Simulation summary

We ran rVV10 on a sheet of HfSn3S4Se4 (Cm, No. 8) (1 layer) (remark: doubtful) and found that its electron affinity (EA) is 6.01 eV. When the (010) face of Rb2SrSn2Se4 (C2/m, No. 12) (8.4 Å film) is calculated with PBEsol, the electron affinity (EA) is 2.76 eV. We ran PBEsol on a sheet of TiGeTe4 and found that its electron affinity (EA) is 4.15 eV. We ran LDA on the (100) face of HfTi2SiO8 (Cmm2, No. 35) (9.6 Å film) and found that its electron affinity (EA) is 6.34 eV. When the (110) face of Pb3Se2Te (P2/m, No. 10) (3.8 Å film) is calculated with HSEsol, the electron affinity (EA) is 3.83 eV. We ran HSE06 on the (001) surface of Ca2BiF (P21/c) (6.9 Å film) and found that its electron affinity (EA) is 2.27 eV. When the (11-20) face of InAl2BAs4 (R3m, No. 160) (9.8 Å film) is calculated with PBEsol, the electron affinity (EA) is 4.38 eV. When the (010) surface of MgY2Te4 (C2/m) (6.4 Å film) is calculated with r2SCAN, the electron affinity (EA) is 3.68 eV. We ran PBEsol on the (11-20) face of Cd2Hg2SSe3 (P3m1, No. 156) (4.3 Å film) and found that its electron affinity (EA) is 3.93 eV. We ran r2SCAN on the (001) face of NaInSi2O6 (C2/c, No. 15) (7.7 Å film) and found that its electron affinity (EA) is 4.18 eV. When the (10-10) face of 2H-AgAlO2 (7.5 Å film) is calculated with SG4, the electron affinity (EA) is 3.87 eV. When the (010) face of Ga3Al2As4Sb (Cm, No. 8) (6.1 Å film) is calculated with HSE12s, the electron affinity (EA) is 4.75 eV. When the (11-20) face of CdIn4P4Se (R3m, No. 160) (8.4 Å film) is calculated with PBEsol, the electron affinity (EA) is 4.09 eV. When a (100) film of BeZn2Te3 (about 8 Å thick ({110} on the underlying cubic axes)) is calculated with TASK, the electron affinity (EA) is 2.40 eV. We ran N12 on the (010) face of NbVO5 (P21/m, No. 11) (7.4 Å film) and found that its electron affinity (EA) is 4.99 eV. We ran PBEsol on the (100) face of YMoN3 (Ama2, No. 40) (3.7 Å film) and found that its electron affinity (EA) is 3.09 eV.